DFT results

crystal; case; method; shortest Sb-Cl distance (center to ligand) [Å]; longest Sb-Cl distance (center to ligand) [Å]; Sb-O distance [Å]; Cl-Sb-Cl angle [degrees]; smallest Cl-Sb-O angle [degrees]; largest Cl-Sb-O angle [degrees]
gaseous SbCl2(OSiMe3)⁺; doublet, cation of: dichloro(trimethylsiloxo)antimony; ωB97X-D3(BJ); 2.306; 2.323; 1.982; 97; 93; 94